DFT results

first intermediate in the cleavage of the Si–Sn bond of the SiGeSn cluster model SiF$_{3}$-SnH$_{3}$ by HF$_{2}$⁻ in water, 3 further explicit waters, etchant at 1 mol/L, associative path; at this point: adduct by ωB97M-V/SMD//B3LYP-D4 → WBI of the Si–Sn bond to the leaving group 0.88, IAO atomic charge at the Si centre 1.64 e, IAO-derived partial atomic charge on the Sn being displaced 0.37 e
first transition state in the aqueous oxidation of the Si-Sn bond of Si(OH)3-SnH3 (a cluster model of SiGeSn) by H2O2, 3 further explicit waters, etchant at 1 mol/L, multistep oxidation; at this point: Si-O forms by ωB97M-V/SMD//B3LYP-D4 (remark: the vibrations don't confirm a saddle) → WBI of the Si–Sn bond to the leaving group 0.88, IAO atomic charge at the Si centre 1.47 e, IAO-derived partial atomic charge on the Sn being displaced 0.42 e, WBI of the forming Si–O bond 0.27
the first transition state in the aqueous cleavage of the Si-Sn bond of Si(OH)3-SnH3 (a cluster model of SiGeSn) by HF, 3 further explicit waters, etchant at 1 mol/L, associative path; at this point: Si-F forms and H transfer by ωB97M-V/SMD//B3LYP-D4 → WBI of the Si–Sn bond to the leaving group 0.87, IAO atomic charge at the Si centre 1.51 e, IAO-derived partial atomic charge on the Sn being displaced 0.39 e, WBI of the forming Si–F bond 0.21
the intermediate in the aqueous oxidation of the Si-Sn bond of SiH3-SnH3 (a cluster model of SiGeSn) by HO2⁻, 3 further explicit waters, etchant at 1 mol/L, multistep oxidation; at this point: adduct by ωB97M-V/SMD//B3LYP-D4 → WBI of the Si–Sn bond to the leaving group 0.89, IAO atomic charge at the Si centre 0.49 e, IAO-derived partial atomic charge on the Sn being displaced 0.40 e, WBI of the newly formed Si–O bond 0.34
first transition state encountered when liquid water cleaves the Si-Sn bond of SiH$_{2}$(OH)-SnH$_{3}$ (a cluster representing SiGeSn), 3 further explicit waters, in pure water, direct path with no adduct; at this point: Si-O forms, Si-Sn breaks and H transfer by ωB97M-V/SMD//B3LYP-D4 → WBI of the Si–Sn bond to the leaving group 0.13, IAO atomic charge at the Si centre 1.34 e, IAO-derived partial atomic charge on the Sn being displaced -0.20 e, WBI of the forming Si–O bond 0.63
first intermediate in the cleavage of the Si–Sn bond of the SiGeSn cluster model SiF$_{3}$-SnH$_{3}$ by OH⁻ in water, 3 further explicit waters, etchant at 1 mol/L, associative path; at this point: adduct by ωB97M-V/SMD//B3LYP-D4 → WBI of the Si–Sn bond to the leaving group 0.84, IAO atomic charge at the Si centre 1.63 e, IAO-derived partial atomic charge on the Sn being displaced 0.34 e, WBI of the newly formed Si–O bond 0.70